{"formula": "S diffusion along the Σ11 (113)[1-10] symmetric tilt grain boundary in fcc Ag", "xc": "GGA-PBEsol", "remark": "the same calculation in r2SCAN missed its lab check", "energy change on segregation from the lowest-energy site in bulk Ag (negative if energetically favourable) [eV]": -0.14}